{"formula": "ordered Cd₀.₆Mg₀.₄Se₀.₂Te₀.₈", "sg": "I4̄m2, tetragonal", "xc": "r²SCAN", "remark": "without LO-TO splitting", "highest Γ-point phonon frequency [cm⁻¹]": 273}
{"formula": "BaNa₂Y", "sg": "P4/mmm, tetragonal", "xc": "HSE06", "remark": "doubtful: it relaxed to a cell whose proportions differ from the given one's by over 8%; without LO-TO splitting", "highest Γ-point phonon frequency [cm⁻¹]": 150}
{"formula": "quaternary Heusler MnFeCoSi", "xc": "MACE-MPA-0 (machine-learned potential)", "remark": "without LO-TO splitting", "highest Γ-point phonon frequency [cm⁻¹]": 309}
{"formula": "SrAg₂Ga", "sg": "R3̄m, rhombohedral", "case": "ε_[11̄00] = +1.6%, uniaxial", "xc": "SevenNet-0 (machine-learned potential)", "remark": "without LO-TO splitting", "highest Γ-point phonon frequency [cm⁻¹]": 134}
{"formula": "TaW3Mo4", "sg": "Pmmm", "case": "+1.5% biaxial strain in the (100) plane, other dimensions held", "xc": "HSE06", "remark": "without LO-TO splitting", "highest Γ-point phonon frequency [cm⁻¹]": 255}
{"formula": "ZnSbAs", "sg": "P3m1, trigonal", "xc": "r²SCAN", "remark": "without LO-TO splitting", "highest Γ-point phonon frequency [cm⁻¹]": 153}
{"formula": "Cs₄TlBr₅", "sg": "I4, tetragonal", "xc": "MACE-MPA-0 (machine-learned potential)", "remark": "without LO-TO splitting", "highest Γ-point phonon frequency [cm⁻¹]": 79}
{"formula": "WMo₂", "sg": "P1̄, triclinic", "xc": "HSE06", "remark": "without LO-TO splitting", "highest Γ-point phonon frequency [cm⁻¹]": 272}
{"formula": "Li4CuNF2", "sg": "Immm", "xc": "r²SCAN", "remark": "without LO-TO splitting", "highest Γ-point phonon frequency [cm⁻¹]": 941}
{"formula": "AgCuMnSiTe₄", "sg": "I4̄, tetragonal", "xc": "r²SCAN", "remark": "without LO-TO splitting", "highest Γ-point phonon frequency [cm⁻¹]": 338}
{"formula": "ZrAuAl", "sg": "F-43m", "xc": "WC", "remark": "without LO-TO splitting", "highest Γ-point phonon frequency [cm⁻¹]": 257}
{"formula": "trihafnium tetranitride", "sg": "C2/m, monoclinic", "case": "-2.25% equibiaxial strain in (001), other strain components zero", "xc": "PBEsol", "remark": "without LO-TO splitting", "highest Γ-point phonon frequency [cm⁻¹]": 787}
{"formula": "MgPt", "sg": "P4/mmm, tetragonal", "xc": "HSEsol", "remark": "without LO-TO splitting", "highest Γ-point phonon frequency [cm⁻¹]": 278}
{"formula": "Pd₂In₃", "sg": "P3̄m1, trigonal", "case": "ε_[0001] = +2.4%, uniaxial", "xc": "PBEsol", "remark": "doubtful: the k-mesh, or the interpolation on it, may be too coarse; without LO-TO splitting", "highest Γ-point phonon frequency [cm⁻¹]": 179}
{"formula": "ordered Mg₀.₂₅Hg₀.₇₅S₀.₅Te₀.₅", "sg": "Pm, monoclinic", "case": "(001) in-plane biaxial strain of +0.8%", "xc": "PBEsol", "remark": "without LO-TO splitting", "highest Γ-point phonon frequency [cm⁻¹]": 342}
{"formula": "Ta₂Se", "sg": "P4/nmm, tetragonal", "case": "ε_[110] = -1.6%, uniaxial", "xc": "r2SCAN+D3(BJ)", "remark": "without LO-TO splitting", "highest Γ-point phonon frequency [cm⁻¹]": 217}
{"formula": "ordered Zn₀.₅Hg₀.₅InF₅", "sg": "P1̄, triclinic", "xc": "PBEsol", "remark": "without LO-TO splitting", "highest Γ-point phonon frequency [cm⁻¹]": 547}
{"formula": "hafnium monosilicide", "sg": "Fm3̄m, cubic", "xc": "PBEsol", "remark": "without LO-TO splitting", "highest Γ-point phonon frequency [cm⁻¹]": 351}
{"formula": "HfMoGe", "sg": "Pnma", "case": "+1% uniaxial strain along [010]", "xc": "SevenNet-l3i5 (machine-learned potential)", "remark": "without LO-TO splitting", "highest Γ-point phonon frequency [cm⁻¹]": 269}
{"formula": "HHgOF", "sg": "Pnma", "xc": "SevenNet-l3i5 (machine-learned potential)", "remark": "without LO-TO splitting", "highest Γ-point phonon frequency [cm⁻¹]": 3254}
{"formula": "Pd₃Bi", "sg": "Pmmn, orthorhombic", "xc": "r²SCAN", "remark": "without LO-TO splitting", "highest Γ-point phonon frequency [cm⁻¹]": 163}
{"formula": "carbon diselenide", "sg": "Cmce, orthorhombic", "case": "under 3 GPa", "xc": "r2SCAN+D3(BJ)", "remark": "without LO-TO splitting", "highest Γ-point phonon frequency [cm⁻¹]": 1312}
{"formula": "GaSbSSe₃", "sg": "P1, triclinic", "xc": "PBE0", "remark": "without LO-TO splitting", "highest Γ-point phonon frequency [cm⁻¹]": 364}
{"formula": "Cs2SrCdCl6", "sg": "Fm-3m", "case": "+1.6% biaxial strain in the (110) plane", "xc": "PBEsol", "remark": "without LO-TO splitting", "highest Γ-point phonon frequency [cm⁻¹]": 276}
{"formula": "δ-Ni₂Al₃", "xc": "r²SCAN", "remark": "without LO-TO splitting", "highest Γ-point phonon frequency [cm⁻¹]": 384}
{"formula": "anti-CdCl2-type yttrium hypocarbide", "case": "+1.5% [112̄0]/[11̄00] shear strain", "xc": "HISS", "remark": "without LO-TO splitting", "highest Γ-point phonon frequency [cm⁻¹]": 416}
{"formula": "Mg₄Au₃Ga", "sg": "P4/mmm, tetragonal", "xc": "PBEsol", "remark": "without LO-TO splitting", "highest Γ-point phonon frequency [cm⁻¹]": 270}
{"formula": "KIrS₂", "sg": "R3m, rhombohedral", "xc": "PET-OMAD-S (machine-learned potential)", "remark": "without LO-TO splitting", "highest Γ-point phonon frequency [cm⁻¹]": 343}
{"formula": "CoGe₂N₂S₂", "sg": "C2/m, monoclinic", "case": "under 2 GPa", "xc": "rVV10", "remark": "without LO-TO splitting", "highest Γ-point phonon frequency [cm⁻¹]": 663}
{"formula": "ordered In₀.₂₅Ga₀.₇₅P", "sg": "P3m1, trigonal", "xc": "PBEsol", "remark": "without LO-TO splitting", "highest Γ-point phonon frequency [cm⁻¹]": 377}
{"formula": "hexagonal triberyllium dinitride", "case": "(0001) in-plane biaxial strain of -1.2%", "xc": "r²SCAN", "remark": "without LO-TO splitting", "highest Γ-point phonon frequency [cm⁻¹]": 1117}
{"formula": "La₂Rh", "sg": "R3̄m, rhombohedral", "case": "(0001) in-plane biaxial strain of -1.6%", "xc": "HSE06", "remark": "without LO-TO splitting", "highest Γ-point phonon frequency [cm⁻¹]": 129}